compound & symmetry & case & lab value & theory & remark & result \\
\hline
YGe$_2$ & P6/mmm & - & a = 3.935, c = 4.139 Å (AlB2 type) & PBEsol & - & D$_{calc}$ 6.196 g/cm3; mean nearest-neighbour distance 2.725 Å; unit-cell edge length a 4.345 Å; c lattice constant 3.839 Å; Ge-site bond length averaged over the 3 nearest neighbours 2.508 Å \\
In2BiBr & Imm2 & - & - & PBEsol & - & unit-cell edge length a 4.030 Å; b 4.476 Å; c lattice constant 13.33 Å; D$_{calc}$ 7.162 g/cm3; mean nearest-neighbour distance 2.948 Å; shortest Br nearest-neighbour distance 3.011 Å \\
AgInPCl & P3m1 & +1.5% isotropic strain within the (10$\bar{1}$0) plane & - & revPBE & - & strain energy per atom 2.770 meV per atom; mean in-plane stress σ$_∥$ (positive = tensile) 0.970 GPa \\
TlI & - & sheet, +6% biaxial strain in its plane & - & LDA & - & lowest optical phonon frequency at Γ (imaginary shown as negative) 17.95 cm^-1 \\
ordered Ga0.75Al0.25Bi & R3m, rhombohedral & - & - & PET-OMAD-S (machine-learned potential) & - & heat of formation 0.1 eV atom⁻¹ \\
Sc$_2$YAlO$_6$ & P$\bar{6}$m2 & - & - & r2SCAN & - & atomic volume 12 Å³ per atom \\
MoSiC2 & P3m1 & - & - & PBEsol & - & heat of formation 0.2 eV atom⁻¹ \\
GeSiO4 & P321 & - & - & PBEsol & doubtful & directional harmonic mean hole mass ⟨1/m$_h$*⟩⁻¹ 2.152 m0 \\
delta-MoN & P63mc & -1% uniaxial strain along [0001] & - & r2SCAN & - & strain energy per atom 2.086 meV per atom; uniaxial stress σ (positive in tension) -6.114 GPa \\
Bi3Se4 & R-3m & +0.8% uniaxial strain along [1-100] & - & PBE+D3(BJ) & doubtful & strain energy per atom -0.073 meV per atom \\
Mo$_4$S$_3$Se$_5$ & P3m1 & 15% unlike-species pairs, P3m1 ordering & - & HSE06@PBE & - & computed band gap 0.9 eV \\
HfTiCSi & R3m & +3% biaxial strain in the (0001) plane & - & r2SCAN & - & atomic volume 15 Å³ per atom \\
IrCu2Al3 & Fmm2 & - & - & SevenNet-l3i5 (machine-learned potential) & doubtful: it relaxed to a cell whose proportions differ from the given one's by over 8% & heat of formation -0.3 eV atom⁻¹ \\
SbGa$_4$As$_5$ & I$\bar{4}$ & - & - & PBEsol & - & lowest optical phonon frequency at Γ (imaginary shown as negative) 60.74 cm^-1 \\
γ-yttrium pyrosilicate & - & - & - & PBEsol & - & heat of formation -3.3 eV atom⁻¹ \\
EuCa9Zn5As10 & Cm & - & - & PBE+U & - & highest spin magnetic moment among all atomic sites 6.740 μ_B \\
NaSbTe$_2$ & R$\bar{3}$m & - & - & PBEsol & - & electron effective mass m* 0.13 m0 \\
ScInGa2O6 & R3 & +1.5% biaxial strain in the (0001) plane & - & SevenNet-0+D3(BJ) (machine-learned potential) & - & strain energy per atom 5.155 meV per atom; mean in-plane stress σ$_∥$ (positive = tensile) 4.931 GPa \\
SbB$_5$N$_6$ & Amm2 & - & - & revPBE & doubtful: it includes the strain energy of another functional's geometry & heat of formation -0.3 eV atom⁻¹ \\
rhombohedral AsBrMg2 & R-3m, rhombohedral & ε_biax = -1% in the (10-10) plane & - & LDA & - & strain energy per atom 1.566 meV per atom; mean in-plane stress σ$_∥$ (positive = tensile) -1.150 GPa \\
Hf$_2$TaTiSi$_4$ & Pm & - & - & SevenNet-0 (machine-learned potential) & - & B$_0$ 157 GPa \\
CuAsCl$_4$ & C2/m & - & - & PET-OMat-S+D3(BJ) (machine-learned potential) & - & heat of formation -0.7 eV atom⁻¹ \\
Fe$_2$RuCd & Fm$\bar{3}$m & - & - & SevenNet-l3i5 (machine-learned potential) & without LO-TO splitting & highest phonon wavenumber at q = 0 (without LO–TO splitting) 172 cm^-1 \\
In$_2$Ga$_3$SbAs$_4$ & R3m & - & - & PBEsol & - & atomic volume 26 Å³ per atom \\